Computed values

Within AM05, trigonal Ru$_{5}$Ni$_{3}$ (space group P3m1) is found to have a DOS within ~0.4 eV of E$_{F}$ of 1.220 states/eV per atom.

Within PBEsol, monoclinic AlGa$_{3}$O$_{4}$ (space group C2) is found to have a polycrystalline shear wave velocity of 3.337 km s⁻¹ and a Debye temperature Θ$_{D}$ from the average sound velocity of 467.5 K.

Within r²SCAN, the neutral V$_{\mathrm{Rb}}$ defect in orthorhombic RbLiCl$_{2}$ (space group Cmcm) (simulation box of 48 atoms) is found to have a max. atomic spin moment m$_{s}$ of 0.096 μB.

The (311) surface of face-centered cubic Ag (slab thickness = 4.9 Å) was studied in r2SCAN+SOC, where its electron work function equals 4.16 eV. In experiments on Ag (Fm-3m), the work function is 4.52 eV.